DFT results

| crystal | system | functional | remark | result |
|---|---|---|---|---|
| bare Ge(100) p(2×2) surface with tilted dimers | surface Ge atom (bonded to 3 Ge, and to I of the adsorbate; 0.5 Å below the adsorbate-free surface's top heavy atom; one of 2 alike) beside reacted SiH2I2 (split into H2ISi (on Ge) and I (on Ge)), adsorbate coverage of 0.78 per nm² | PBEsol ΔSCF on r2SCAN+rVV10 geometries | its lab check passed, but had no case like this; a 3p hole stands in for the 3d one; other products may be lower | EB(Ge 3d5/2) (adsorbate-free surface E_vac = 0, calibrated to one experimental line) 34.16 eV; germanium 3d5/2 core-electron binding energy shift (ΔCEBE) from the same level in the substrate 0.34 eV |
| (2×1)-reconstructed Si₀.₅Ge₀.₅(100) with each dimer atom capped by a single H | surface Ge atom (bonded to H, 2 Ge and Si; level with the surface's top heavy atom) | PBEsol ΔSCF on r2SCAN+rVV10 geometries | one random arrangement of the alloy; a 3p hole stands in for the 3d one | EB(Ge 3d5/2) (E_vac = 0, calibrated to one experimental line) 33.88 eV; germanium 3d5/2 core-electron binding energy shift (ΔCEBE) from the same level in the substrate 0.20 eV |
| clean Cu(111) | Ge atom (bonded to 3 Cu of the surface) of reacted GeI4 (split into GeI (on Cu) and 3 × I (on Cu)), adsorbate coverage of 1.14 per nm² | RPBE ΔSCF on r2SCAN+rVV10 geometries | its lab check passed, but had no case like this; a 3p hole stands in for the 3d one; other products may be lower | Ge 3d5/2 binding energy (referenced to the Fermi level, calibrated to one measured line) 28.92 eV |